[optB88-vdW//r2SCAN+rVV10] amorphous InGaZnO4 film surface with an areal OH density of 6.9/nm², reaction SiMe3(NMe2) → SiMe3* + NMe2* (SiMe3(NMe2) = (dimethylamino)trimethylsilane), 1.16 nm² cell (remark: r2SCAN+rVV10 missed its lab check on barriers; a lower path may exist; one patch of a glass that a learned potential made; the slab has a lower form): reaction barrier from the adsorbed state = 0.86 eV, ETS relative to the separated reactants = -0.30 eV